First-principles data

compound & symmetry & method & result \\
\hline
tetragonal Li2BeCl4 & I-42m & r2SCAN & hole effective mass in the ab plane 4.4 m0; hole effective mass along the c axis 10 m0 \\
monoclinic C15H15ClO6 & P2_1 & r²SCAN+rVV10 & Cl-site Vzz 34.5 ×10²¹ V/m²; Cl quadrupolar asymmetry parameter ηQ 0.12; magnitude of the Cl quadrupole coupling constant 68.1 MHz; highest Cl NQR frequency 34.1 MHz \\
triclinic KRhHF6 & P1 & r2SCAN & Rh local moment 0.55 Bohr magnetons \\
orthorhombic ScZrPtZn & Pmmm & r2SCAN & hyperbolic bandwidth 0.00 eV; mean imaginary dielectric constant ε₂ due to interband transitions at wavelengths of 800 to 2500 nm 36 \\
orthorhombic Ba2MnTe3 & Cmcm & r²SCAN+rVV10 & effective electron mass in the a direction 0.36 m0; electron effective mass along b 0.63 m0; me*[001] 0.71 m0 \\
rhombohedral Hf2V3Rh & R-3m & r2SCAN & Im ε_inter at ħω = 0.5 eV 83; Im ε_inter at ħω = 0.75 eV 79; Im ε_inter at ħω = 1 eV 50; Im ε_inter at ħω = 1.25 eV 46; Im ε_inter at ħω = 1.5 eV 49; Im ε_inter at ħω = 2 eV 29 \\
monoclinic Sr2Ga2Sn3 & C2/m & r2SCAN & unscreened Drude plasma frequency ħω_p 4.05 eV; minimum unscreened plasma energy over polarizations 2.19 eV; energy of the lowest plasmon mode 12.16 eV; −ε1/ε2 at 633 nm 0.05; total solar absorptance of an opaque surface 39 %; visible light transmittance of a 10 nm film 21 % \\
tetragonal Fr2MnBr5 & I4mm & r²SCAN+U+rVV10 & Mn local moment 3.98 Bohr magnetons \\
hexagonal Nb2AlB6 & P6/mmm & r2SCAN & partial DOS of Nb 4d states at EF per eV and Nb atom 0.84; partial DOS of Al 3p states at EF per eV and Al atom 0.033; partial DOS of B 2p states at EF per eV and B atom 0.11 \\
SrMnNiAs2 & I-4m2 & HSE06 & calculated single-spin-channel band gap 1.13 eV \\
tetragonal FeNiRh6 & P4/mmm & r2SCAN & μ0M 0.76 T; spin polarisation at the Fermi level -29 % \\
hexagonal ordered Sr0.5Ca0.5Ni2Si & P-6m2 & r2SCAN & average Sr Bader charge 1.34 e; average Ca Bader charge 1.40 e; average Ni Bader charge -0.61 e; average Si Bader charge -0.15 e \\